Calculated properties

Crystal, Case, Method, Remark, Initial-state O 1s binding energy relative to the average for oxygen in the defect-free film [eV], Initial-state ΔBE(O 1s) vs. the same atom without the defect [eV]
a-InGaZnO4 at a low density of 4.75 g/cm³, "O atom (bonded to 2 In and 1 Ga; 3.83 Å from the defect) at interstitial H (charge +1; as a hydroxyl; nearest metals Ga at 2.4 Å, Zn at 2.6 Å, Ga at 3.2 Å, In at 3.2 Å and Ga at 3.4 Å)", r²SCAN, "not checked against measurements; a learned potential made the glass; includes a lasting rearrangement of the glass; without the cell's charged background, about 0.2 eV higher per unit of positive charge; with the core hole its sign may differ", -0.17, 0.16